[MACE-MPA-0 (machine-learned potential)] tetragonal MnFeCoNi (space group I-4m2), at 12 GPa: mean atomic volume = 10.6 A^3/atom